third intermediate in the aqueous oxidation of the Si-Si bond of SiH(SiH3)F-SiH3 (a cluster model of silicon) by HO2⁻, 3 further explicit waters, etchant at 1 mol/L, multistep oxidation; at this point: adduct by B3LYP-D4/C-PCM => distance between the central Si and the leaving Si 2.365 angstrom, new Si–O bond length 1.871 angstrom, angle between the newly formed bond and the leaving-group bond 87 °
CHCHCCHCH* → CHCHC* + C2H2* over the Si-terminated (011) facet of PtSi (b < a < c) by rev-vdW-DF2 (remark: not checked against measurements) => reaction energy for separately adsorbed reactants and products 1.32 eV
unsupported 5-cation-layer (111) slab cleaved from ferroelectric o-ZrO2 (Pca21), polarization along c, per 46 Å² cell: 2 H2O on each side, 1 H⁺ removed from the positive side and added to the negative side by one-shot HSE06 on r2SCAN+rVV10 orbitals and geometries (remark: not checked against measurements; sensitive to the arrangement of H; the k-mesh can miss a band edge) => electron affinity χ of the positively poled surface, referenced to the bulk conduction band minimum 1.24 eV, electron affinity E_vac − E_C (bulk E_C, surface with negative bound polarization charge) 1.72 eV
the gas-phase dissociative electron attachment e⁻ + TaCl5(OH2) → TaCl4(OH2) + Cl⁻ by r2SCAN-D4//ωB97X-D3(BJ) (remark: not checked against measurements) => thermodynamic threshold energy at 0 K 0.29 eV
4H-CSi in P63mc, Ti-vacancy pair (Ti_{Si}–v_{Si}), 4H polytype, charge -2, spin 1, on the hexagonal site of Si and the quasi-cubic site of Si, about Cs symmetry, nucleus: C with 3 Si at 1.84 Å, 3.33 Å from the atom with the most spin by PBEsol on HSE06 geometries => ¹³C Fermi contact term a 45.5 MHz, dipolar ¹³C hyperfine coupling constant T (A∥ = a_iso + 2T) 20.7 MHz, spin density integrated over the atom's Voronoi cell 0.481 electrons
gas-phase dissociative ionization e⁻ + SiMe(NCO) → SiMe + NCO⁺ + 2 e⁻ by r2SCAN-D4//ωB97X-D3(BJ) (remark: not checked against measurements) => thermodynamic threshold energy at 0 K 16.42 eV
gaseous GaF2(NH2), name: amidodifluorogallium by r2SCAN-D4//ωB97X-D3(BJ) (remark: not checked against measurements) => IE_ad 10.13 eV, adiabatic electron affinity 1.09 eV, vertical detachment energy of the anion 2.11 eV
the gas-phase dissociative electron attachment e⁻ + BH2(NHMe) → BH2 + NHMe⁻ by ωB97M-V//ωB97X-D3(BJ) (remark: not checked against measurements) => thermodynamic threshold energy at 0 K 5.52 eV
gaseous W(CO)2(NH3)⁺, quartet, cation of: amminedicarbonyltungsten by ωB97X-D3(BJ) => shortest W–C bond length (central atom to ligand) 1.970 angstrom, max. central atom-ligand distance d(W-C) 2.035 angstrom, internuclear separation R(W–N) 2.267 angstrom, carbon–tungsten–carbon angle 85 °, smallest ∠(C–W–N) 105 °, maximum C–W–N valence angle 170 °
Cr3Si-type AlMo3 by optB88-vdW//rev-vdW-DF2 => enthalpy of formation at 298 K (harmonic approximation) -0.230 eV/atom
amorphous TiO2 with 4.1 OH per 100 Å² of surface, reaction MoCl5 → MoCl4* + Cl* at a full inhibitor layer of ethanol (bound by EtOH + OH* → C2H5O* + H2O; 4.1 per nm²), less one molecule per cell,, 1.46 nm² supercell by HSE06-D3(BJ)//r2SCAN+rVV10 (remark: not checked against measurements; from a constrained structure, not a true saddle; one patch of a glass that a learned potential made; the constraint may raise the top) => TS energy relative to separated reactants -1.48 eV, activation barrier from the adsorbed state 0.09 eV, ΔE_TS = E_TS(with inhibitor) − E_TS(without inhibitor), best site on each surface 0.09 eV
EtSH adsorbed on bare monoclinic HfO2(-111), coverage 0.76 per nm², reacted: split into C2H5S (on Hf) and H (on O), 1 S-H bond opened by rev-vdW-DF2//r2SCAN+rVV10 (remark: not checked against measurements; other products may be lower) => adsorption energy with surface reaction, referenced to the gas-phase molecule (exothermic negative) -1.41 eV